Simulation summary

optB88-vdW//rev-vdW-DF2 predicts that the reaction CH2CH(CH)O* + O* → CH2CH(C)O* + OH* on Mo(111) (remark: the same calculation in rev-vdW-DF2 missed its lab check) has an activation barrier from the separately adsorbed reactants of 1.20 eV.
rev-vdW-DF2 predicts that the reaction Ru(chd)* + O* → Ru* + cyclo[CH(O)CH2CH2CHCHCH]* on Ru(0001) (chd: 1,3-cyclohexadiene) (remark: this method missed its lab check) has an activation barrier from the separately adsorbed reactants of 2.16 eV.
rev-vdW-DF2 gives the reaction CCHCHCCHCHC* + O* → CCHCHCCHCC* + OH* on Rh(211) (remark: this method missed its lab check) an activation barrier from the separately adsorbed reactants of 1.42 eV.